Calculated properties

DFT-r2SCAN run on CrLaO3 (Pnma, #62) finished: maximal altermagnetic spin-splitting energy = 0.10 eV, average altermagnetic (AM) splitting of opposite-spin bands = 0.013 eV, energy of the lowest non-altermagnetic order relative to the lowest altermagnetic order = 11.2 meV per magnetic atom
r2SCAN+U run on MoCrF6 (P2_1/c, #14) finished: maximal altermagnetic spin-splitting energy = 0.06 eV, average altermagnetic (AM) splitting of opposite-spin bands = 0.014 eV, energy of the lowest non-altermagnetic order relative to the lowest altermagnetic order = 1.0 meV per magnetic atom